First-principles data

HSE06 gives Al3Cu8Ni (C2) a N(E) within ~0.4 eV of EF of 0.269 states/eV per atom.
LDA gives O_i^0 in CuBa2N2 (I4/mmm) (supercell size: 25 atoms, reference: pure elements) (remark: doubtful: it includes the strain energy of another functional's geometry) a defect formation enthalpy ΔHf of -2.40 eV.
HSE06 predicts that a thin film exposing the (101) face of IrTa (around 11 Å thick, {210} surface in the parent cubic setting, substitutional Co on the outermost Ir sites) has a WF of 4.58 eV.
LDA gives As_P in H2MnPCO6 (C2/m) (substitution level 1/4) (remark: doubtful: it includes the strain energy of another functional's geometry) a ΔE_sub of 4.40 eV.
r2SCANh predicts that Bi_Sb (site 2 of 2) in Ga3PAsSb (Cm) (x_Bi = 8.33%) has a calculated maximum gap around the Fermi energy of 0.454 eV and a calculated HOMO-LUMO gap of 0.454 eV.
WC predicts that ZnHg3Se2Te2 (Pm) has a calculated HOMO-LUMO gap of 0.000 eV.
HSE06 predicts that Zn2Cd2Mg3O7 (Cm) has a calculated maximum gap around the Fermi energy of 2.330 eV and a calculated HOMO-LUMO gap of 2.330 eV.
SCAN+rVV10 gives Be_Ru in FeSi-type RuGe (x_Be = 12.5%) a calculated HOMO-LUMO gap of 0.000 eV.